Crystal	System	Theory	Remark	Result
gaseous HfOBr⁺	singlet, cation of: bromooxohafnium	ωB97X-D3(BJ)	-	ZPE correction 0.094 eV
gaseous GeMe2(CF3)⁻	singlet, anion of: dimethyl(trifluoromethyl)germanium	ωB97X-D3(BJ)	-	ZPE correction 2.313 eV
gaseous ZnEtCl	name: chloro(ethyl)zinc	ωB97X-D3(BJ)	-	ZPE correction 1.806 eV
gaseous GeH2Me⁺	singlet, cation of: dihydrido(methyl)germanium	ωB97X-D3(BJ)	-	ZPE correction 1.387 eV; lowest harmonic frequency 10 1/cm; maximum harmonic vibrational wavenumber 3197 1/cm
gaseous InCl3(AsH3)⁻	doublet, in loosely held pieces, anion of: (arsine)trichloroindium	ωB97X-D3(BJ)	-	ZPE correction 0.715 eV; lowest harmonic frequency 20 1/cm; maximum harmonic vibrational wavenumber 2318 1/cm
gaseous SbH3⁺	doublet, cation of: antimony trihydride	ωB97X-D3(BJ)	-	ZPE correction 0.536 eV
gaseous In(NH2)2⁻	singlet, anion of: diamidoindium	ωB97X-D3(BJ)	-	ZPE correction 1.285 eV; lowest harmonic frequency 152 1/cm; maximum harmonic vibrational wavenumber 3598 1/cm
gaseous RuClBr3	name: tribromochlororuthenium	ωB97X-D3(BJ)	-	ZPE correction 0.110 eV; lowest harmonic frequency 64 1/cm; maximum harmonic vibrational wavenumber 449 1/cm
gaseous SiF3Br⁺	doublet, cation of: bromotrifluorosilane	ωB97X-D3(BJ)	-	ZPE correction 0.285 eV; lowest harmonic frequency 102 1/cm; maximum harmonic vibrational wavenumber 1116 1/cm
gaseous BH2Et⁺	doublet, cation of: ethylborane	ωB97X-D3(BJ)	-	ZPE correction 2.261 eV
gaseous InH(NMe2)⁻	singlet, anion of: (dimethylamido)hydridoindium	ωB97X-D3(BJ)	-	ZPE correction 2.298 eV
gaseous SiEt3Cl⁺	doublet, cation of: chlorotriethylsilane	ωB97X-D3(BJ)	-	ZPE correction 5.387 eV
gaseous SrCp2⁺	doublet, cation of: bis(cyclopentadienyl)strontium	ωB97X-D3(BJ)	-	ZPE correction 4.512 eV
gaseous TaF2(NH2)⁻	doublet, anion of: amidodifluorotantalum	ωB97X-D3(BJ)	-	ZPE correction 0.751 eV; lowest harmonic frequency 126 1/cm; maximum harmonic vibrational wavenumber 3582 1/cm
gaseous HfCl4(py)⁻	doublet, anion of: tetrachloro(pyridine)hafnium	ωB97X-D3(BJ)	-	ZPE correction 2.528 eV
gaseous Si(CH2Ph)Cl3	name: (benzyl)trichlorosilane	ωB97X-D3(BJ)	-	ZPE correction 3.433 eV
gaseous Rh(C2H4)2	name: bis(ethylene)rhodium	ωB97X-D3(BJ)	-	ZPE correction 2.910 eV
gaseous C2F5I⁺	doublet, cation of: pentafluoroiodoethane	ωB97X-D3(BJ)	-	ZPE correction 0.722 eV; lowest harmonic frequency 41 1/cm; maximum harmonic vibrational wavenumber 1366 1/cm
gaseous Sc(vinyl)Cl2	name: dichloro(vinyl)scandium	ωB97X-D3(BJ)	-	ZPE correction 1.174 eV; lowest harmonic frequency 29 1/cm; maximum harmonic vibrational wavenumber 3217 1/cm
gaseous TaFCl3	name: trichlorofluorotantalum	ωB97X-D3(BJ)	-	ZPE correction 0.155 eV; lowest harmonic frequency 75 1/cm; maximum harmonic vibrational wavenumber 679 1/cm
gaseous ZrF(OH)	name: fluoro(hydroxo)zirconium	ωB97X-D3(BJ)	a ground state's spin is unsure	ZPE correction 0.384 eV
gaseous BBr3(PMe3)⁺	doublet, cation of: tribromo(trimethylphosphine)boron	ωB97X-D3(BJ)	-	ZPE correction 3.330 eV
gaseous GeMe2I⁺	singlet, cation of: iododimethylgermanium	ωB97X-D3(BJ)	-	ZPE correction 2.014 eV
gaseous ZrCl3(OSiH3)⁻	doublet, anion of: trichloro(siloxo)zirconium	ωB97X-D3(BJ)	-	ZPE correction 0.869 eV